Calculated properties

Formula & System & Functional & Remark & Minimum Ta–N bond length [Å] & Largest bond length d(Ta–N) [Å] & Length of the Ta-C bond to the adsorbed species [Å] \\
\hline
distorted cubic TaN(100) without adsorbates & surface Ta atom (bonded to 5 N, and to C of the adsorbate; 0.6 Å below the adsorbate-free surface's top heavy atom; one of 3 alike) beside intact adsorbed hexafluorobutadiene, 0.65 nm⁻² coverage & r2SCAN+rVV10 & the thin slab distorts; the surface is metastable, as it has a lower form; at best metastable, as a reacted form is lower & 2.20 & 2.30 & 2.28 \\